{"formula": "regular Si atom (as a self-trapping site) near the interface of amorphous HfO2 on amorphous SiO2", "case": "within a-SiO2, 2.9 Å beyond interface 1, first shell of 4 O", "xc": "hybrid DFT (HSE06)", "remark": "one site in one model; one charge is only metastable; this method missed its lab check; includes rebonding", "vertical trap level ET − EV(a-HfO2) for charge -1 → 0 [eV]": 1.92, "energy gained by relaxing the defect in charge state 0 from the geometry of charge state -1 [eV]": 4.36, "mass-weighted structural difference between the equilibrium geometries in charge states 0 and -1 [amu^½ Å]": 10.9}
{"formula": "interstitial O near the interface of amorphous HfO2 on amorphous Al2O3", "case": "4.9 Å into the amorphous Al2O3 from interface 1, bonded to 2 Al + 1 O at charge 0, bonded to 3 Al at charge -2", "xc": "hybrid DFT (HSE06)", "remark": "one site in one model; a metastable level; the defect moves or rebonds away from this site; not converged with the cell's size; its depth differs with its charge; this method missed its lab check; includes rebonding", "vertical trap level ET − EV(a-HfO2) for charge -1 → -2 [eV]": 3.80, "energy gained by relaxing the defect in charge state -2 from the geometry of charge state -1 [eV]": 1.94, "mass-weighted structural difference between the equilibrium geometries in charge states -1 and -2 [amu^½ Å]": 4.6}